Task: estimate the optB88-vdW//r2SCAN+rVV10 result for the reaction AlEt3 → AlEt2* + Et* (AlEt3 = triethylaluminium) at a full inhibitor layer of (dimethylamino)trimethylsilane (bound by SiMe3(NMe2) → SiC5H14N* + ½ H2; 1.9 per nm²), less one molecule per cell, on bare Ru(0001) (1.57 nm² cell) (remark: not checked against measurements).
Answer: apparent activation energy relative to the separated reactants -2.07 eV and surface reaction barrier starting from the adsorbed state 0.04 eV

Q: What does HSE06 give for an adatom of Ni on free-standing monolayer 1T-PtS2 (remark: the same atoms are lower as another defect; such sites, shapes and spins missed their lab check)?
A: The d_min(Ni–S) in charge state -1 is 2.20 angstrom, the height of nickel above the surface atomic plane of the 2D layer (charge state -1) is 0.40 angstrom and the Bader net charge on nickel in charge state -1 is 0.56 e.

Task: estimate the transition-state theory on rev-vdW-DF2//r2SCAN+rVV10 result for Mo(CO)6 adsorbed on Cl/Si(100)-(2×1) at one Cl per dimer atom (surface cell area 1.18 nm², p = 10 Pa) (remark: not checked against measurements).
Answer: log10(equilibrium coverage) of the molecularly adsorbed species at 250 °C, as a fraction of sites and with reactions neglected -10.7

Q: What does transition-state theory on rev-vdW-DF2//r2SCAN+rVV10 give for the reaction [C2H5O]* + MoOCl4 → Cl* + [C2H5O]MoOCl3 at a full inhibitor layer of ethanol (bound by EtOH → C2H5O* + ½ H2; 6.7 per nm²) on bare W(110) (1.48 nm² cell, gas at 10 Pa) (remark: not checked against measurements; a lower path may exist; each molecule is taken to wait as the bound ion; other bonds change too; the adsorbed precursor is ionized, so this holds only at about one per cell; with estimated vibrations)?
A: The log10 of the site-normalized net reaction rate in s⁻¹ at 250 °C, with competing channels neglected is 3.9, the log10 of the site-normalized net reaction rate in s⁻¹ at 400 °C, with competing channels neglected is 4.1 and the log10 of the site-normalized net reaction rate in s⁻¹ at 550 °C, with competing channels neglected is 4.1.

Q: What does r2SCAN ΔSCF give for an O atom (neighbours Ga at 1.84 Å (which has 4 O), In at 2.17 Å (6 O), In at 2.22 Å (6 O), In at 2.59 Å (6 O); 3.96 Å from the defect) at an O vacancy holding one H (charge +1; as H on metal; the missing O was bonded to 2 Ga and 1 Zn; nearest metals Zn at 2.2 Å, Ga at 2.2 Å, Ga at 2.4 Å, Zn at 2.8 Å and Ga at 3.2 Å) in glassy InGaZnO4 (remark: not checked against measurements; a learned potential made the glass; without the cell's charged background, about 0.2 eV higher per unit of positive charge)?
A: The O 1s binding energy relative to the average for oxygen in the defect-free film is -0.10 eV.

Q: What does harmonic transition-state theory on r2SCAN+rVV10//rev-vdW-DF2 give for the reaction BN(CH3)2* → N(CH3)2* + B* on Mo(110) (remark: the same calculation in rev-vdW-DF2 missed its lab check on barriers)?
A: The decadic logarithm of the forward rate coefficient in s⁻¹ at 200 °C is -1.9, the decadic logarithm of the forward rate coefficient in s⁻¹ at 300 °C is 0.7, the decadic logarithm of the forward rate coefficient in s⁻¹ at 400 °C is 2.5 and the lg(k_rev/s⁻¹) at 300 °C, site-normalised, unit coverages is 3.9.

Task: estimate the LDA on r2SCAN+rVV10 geometries result for a shorted capacitor of polar (Pca21) Hf0.5Zr0.5O2 (001) between Mo(110) electrodes (8 cation planes thick, ordered alloy, bcc Mo strained to fit the film, abrupt single-domain model, polarization counted from cubic fluorite, with 1/2 O removed and 1/2 N added for each outermost cation at its top interface, at the top electrode) (remark: the same calculation in r2SCAN+rVV10 missed its lab check; includes any change in the interface's bonding).
Answer: change in electron barrier height on polarisation reversal (pointing away from the electrode minus towards it) 0.14 eV

Q: What does HSE06 give for an adatom of Cl on free-standing monolayer InSe (remark: such values missed their lab check)?
A: The trap level E_t − E_v (+1/0) is 1.35 eV, the trap depth E_c − E_t (+1/0) is 0.92 eV and the ε(+1/0) − E_vac is -5.08 eV.

Q: What does r2SCAN-D4//ωB97X-D3(BJ) give for the gas-phase dissociation AsH(tBu) → AsH + tBu (remark: not checked against measurements)?
A: The ΔE_diss(0 K) is 2.02 eV.

Task: estimate the transition-state theory with Eckart tunneling on PW6B95-D3(BJ)//ωB97X-D3(BJ) result for the gas-phase silylation MoOCl3 + SiHCl3 → MoO(SiCl3)Cl2 + HCl (remark: not checked against measurements).
Answer: log10 of the bimolecular rate constant in cm³/(molecule·s) at 100 °C (high-pressure limit) -31.9, log10 of the bimolecular rate constant in cm³/(molecule·s) at 200 °C (high-pressure limit) -28.4, log10 of the bimolecular rate constant in cm³/(molecule·s) at 300 °C (high-pressure limit) -26.1 and log10 of the bimolecular rate constant in cm³/(molecule·s) at 400 °C (high-pressure limit) -24.4

Q: What does ωB97X-D3(BJ) give for gaseous SiEt(OMe)⁻ (doublet, anion of: ethyl(methoxo)silicon)?
A: The Si–C interatomic distance (central atom to ligand) is 1.943 angstrom, the internuclear separation R(Si–O) is 1.750 angstrom and the ∠C–Si–O is 94 degrees.

Q: What does transition-state theory on HSE06-D3(BJ)//r2SCAN+rVV10 give for the reaction BuSH → SBu* + H* (by S-H scission, opening one of the surface's Si-N bonds; BuSH = butanethiol) on amorphous Si3N4 with 4.3 × 10¹⁴ F/cm² and 4.3 × 10¹⁴ NH/cm² (surface cell area 1.16 nm², p = 10 Pa) (remark: r2SCAN+rVV10 missed its lab check on sticking probabilities; its edge-sharing tetrahedra may be unusually reactive; one patch of a glass that a learned potential made; the product can fall back, so it assumes a further step that takes 1 s; the slab has a lower form)?
A: The log10 of the site-normalized net reaction rate in s⁻¹ at 150 °C, with competing channels neglected is -6.7, the log10 of the site-normalized net reaction rate in s⁻¹ at 250 °C, with competing channels neglected is -8.0, the log10 of the site-normalized net reaction rate in s⁻¹ at 350 °C, with competing channels neglected is -8.8 and the log10 of the site-normalized net reaction rate in s⁻¹ at 450 °C, with competing channels neglected is -9.4.

Q: What does scalar-relativistic r2SCAN give for an isolated pair of neutral Mn and Re atoms (lowest electronic state found)?
A: The energy of the HOMO with the atoms 1.3 Å apart is -3.57 eV, the energy of the HOMO with the atoms 1.4 Å apart is -3.55 eV, the energy of the HOMO with the atoms 1.5 Å apart is -3.57 eV, the energy of the HOMO with the atoms 1.6 Å apart is -3.66 eV, the energy of the HOMO with the atoms 1.8 Å apart is -4.02 eV and the energy of the HOMO with the atoms 2 Å apart is -4.04 eV.

Task: estimate the CCSD(T)//ωB97X-D3(BJ) result for the gas-phase dissociative ionization e⁻ + WH2Cl4 → WHCl4 + H⁺ + 2 e⁻ (remark: not checked against measurements).
Answer: thermochemical onset at 0 K 15.62 eV

Task: estimate the r2SCAN with a full core hole result for an O atom (neighbours Ga at 1.83 Å (which has 4 O), Ga at 1.83 Å (4 O), In at 2.11 Å (6 O)) in amorphous In-Ga oxide (In:Ga = 1:1) (defect-free, quenched sample 1, 1 eV broadening, energy scale calibrated to ZnO's measured peak) (remark: such values missed their lab check; a learned potential made the glass).
Answer: oxygen K-edge XAS onset (0.25 Mb cross-section threshold) 532.85 eV, O K-edge absorption centroid position in the 528–548 eV window 538.67 eV, O K-edge XAS peak position (1st of 2 peaks) 534.8 eV and O K-edge NEXAFS peak energy (2nd peak out of 2) 537.3 eV

Q: What does RPBE//r2SCAN+rVV10 give for the reaction Si3H8(g) → SiH(SiH3)2* + H* (dissociative adsorption; SiH(SiH3)2 goes to the Ge atom and H to the Si atom) at neighbouring atoms of two dimers in one row (bare Si and bare Ge) on clean Si(001)-2×1 (2.36 nm² cell) (remark: not checked against measurements; a state with two lone dangling bonds may have a lower, spin-polarized form)?
A: The reaction energy from separated reactants to product is -0.87 eV.

Task: estimate the rev-vdW-DF2//r2SCAN+rVV10 result for H2 adsorbed on a full inhibitor layer of 1,2,4-triazole (bound by triazole + OH* → C2H2N3* + H2O; 3.4 per nm²) on amorphous SiO2 with 4.1×10¹⁴ OH/cm² (slab cell with a surface area of 1.45 nm²) (remark: r2SCAN+rVV10 missed its lab check on layers' densities and losses; one patch of a glass that a learned potential made; the slab has a lower form).
Answer: non-dissociative adsorption energy (negative if bound) -0.12 eV

Task: estimate the r2SCAN on r2SCAN+rVV10 geometries result for a C atom (bonded to H, 2 C and Ru; one of 8 alike) of intact adsorbed RuCp2 on bare RuAl(110) (coverage 1.00 per nm²) (remark: at best metastable, as a reacted form is lower; the hole is probably overscreened in this small cell; a charge-transfer final state, so the main line may lie higher).
Answer: final-state partial charge on C from Bader analysis, including the charge of the core hole -1.24 e and screening electrons gained by the adsorbate with the core hole (Bader count, which overstates charge transfer) 0.59

Task: estimate the r2SCAN on r2SCAN+rVV10 geometries result for the reaction Si-N + NH3 → Si-NH2 + H-N of one molecule with one Si-N bond in H-containing amorphous SiBCN (8 at.% H, simulated as Si28B24N54C8H10) (minimum from a search over such bonds) (remark: barely checked against measurements; the glass is a bond-switching model; this glass's gap and easiest reactions may be those of defects; probably about 0.2 eV too low, to judge by coupled cluster on molecules).
Answer: barrier height ΔE‡ relative to the infinitely separated molecule and glass -0.49 eV

Task: estimate the ωB97M-V//ωB97X-D3(BJ) result for gaseous VBr2 (name: vanadium dibromide) (remark: not checked against measurements).
Answer: vertical ionization energy 9.36 eV, ionization energy (adiabatic) 9.02 eV, E(neutral) − E(anion) with both at the neutral equilibrium geometry 1.61 eV, adiabatic electron affinity (AEA) 1.78 eV and vertical detachment energy (VDE) of the anion 1.97 eV

Q: What does rev-vdW-DF2//r2SCAN+rVV10 give for a rearranged form of bare C54-TiSi2(001), after adsorbing 11.5 H per nm² (A = 1.57 nm² per surface cell) (remark: a rebuilt layer, which a real surface needn't reach)?
A: The surface work function is 4.45 eV and the work-function difference, modified minus unmodified surface is -0.13 eV.

Task: estimate the LAK on r2SCAN geometries result for an In atom (bonded to 6 O; 3.70 Å from the defect) at an O vacancy holding one H (charge +1; as H on metal; the missing O was bonded to 4 In; nearest metals In at 1.8 Å, In at 2.6 Å, In at 2.6 Å, In at 3.6 Å and In at 3.6 Å) in amorphous In2O3 (remark: such values missed their lab check, which had only other elements; a learned potential made the glass; includes a lasting rearrangement of the glass).
Answer: nuclear quadrupole interaction constant C_Q(¹¹⁵In) 237 MHz

Task: estimate the scalar-relativistic r2SCAN result for an isolated pair of neutral Kr and Cd atoms (lowest electronic state found, spin-unrestricted).
Answer: expectation value of S² at a separation of 2.2 Å 0.00, expectation value of S² at a separation of 2.4 Å 0.00, expectation value of S² at a separation of 2.6 Å 0.00, expectation value of S² at a separation of 2.8 Å 0.00, expectation value of S² at a separation of 3 Å 0.00 and expectation value of S² at a separation of 3.25 Å 0.00

Q: What does PBEsol + transition-state theory with r2SCAN vibrations give for a silicon interstitial in Pd2Si (P-62m) (remark: the same calculation in r2SCAN missed its lab check on diffusion in compounds; the barrier is too low for transition-state theory; the vibrations may not be converged with the k-points; the crystal distorts easily, so it may depend on the cell; may be far off, as the crystal is nearly unstable)?
A: The base-10 logarithm of the c-axis defect diffusivity in cm²/s at 300 °C is -3.6.